We ran harmonic transition-state theory on rev-vdW-DF2 on the surface dissociation step N2H4(ad) → 2 NH2(ad) on iridium(100) (remark: this method missed its lab check on barriers) and found that its log10 of the forward rate constant in s⁻¹ at 200 °C is 11.2, its log10 of the forward rate constant in s⁻¹ at 300 °C is 11.6, its log10 of the forward rate constant in s⁻¹ at 400 °C is 11.8, its log10 of the reverse rate coefficient in s⁻¹ per surface site at 300 °C, for unit coverages of the reacting species is -7.1 and its reactive sticking coefficient at 300 °C (log10) is 0.0.
When the reaction AlH3(N(CH3)3)* → AlH3* + N(CH3)3* on Al-terminated θ-CuAl2(001) precovered with 6.2 I per nm² (slab cell with a surface area of 1.46 nm²) is calculated with harmonic transition-state theory on optB88-vdW//rev-vdW-DF2 (remark: the same calculation in rev-vdW-DF2 missed its lab check on clean surfaces' barriers; the layer rearranges into a higher form than its reference, and a lower one may exist; the surface itself rearranges; no saddle, and the path may rise further; may be too fast, as any rise to the separated fragments isn't counted), the log10 of the forward rate constant in s⁻¹ at 200 °C is 4.1, the log10 of the forward rate constant in s⁻¹ at 300 °C is 5.8 and the log10 of the forward rate constant in s⁻¹ at 400 °C is 7.0.
When the reaction Mo(EtCp)* + O* → Mo* + cyclo[C(CH2CH3)(O)CHCHCHCH]* on Mo(110) is calculated with harmonic transition-state theory on RPBE//rev-vdW-DF2 (remark: an adsorbate's ring lies on the surface, and has nearly left its metal; a lower path, on which other bonds change too, may exist), the log10 of the forward reaction rate per site in s⁻¹ at unit coverages and 200 °C is -14.2, the log10 of the forward reaction rate per site in s⁻¹ at unit coverages and 300 °C is -9.3 and the log10 of the forward reaction rate per site in s⁻¹ at unit coverages and 400 °C is -5.9.
We ran harmonic transition-state theory on RPBE//rev-vdW-DF2 on the reaction Ru(CH2CHCHCH2)(PhEt)* → Ru(cyclo[C(CHCH3)CHCHCHCHCH])(CH2CHCHCH2)* + H* on Ru(0001) precovered with 0.6 PhEt per nm² (1.59 nm² cell, PhEt: ethylbenzene) (remark: a bond is so stretched that an adsorbate may be little more than its pieces; the barrier may be far too high, as the path may not begin at the reactant's lowest pose; may be too fast, as any rise to the separated fragments isn't counted) and found that its log10 of the forward rate constant in s⁻¹ at 200 °C is 1.4, its log10 of the forward rate constant in s⁻¹ at 300 °C is 3.3 and its log10 of the forward rate constant in s⁻¹ at 400 °C is 4.6.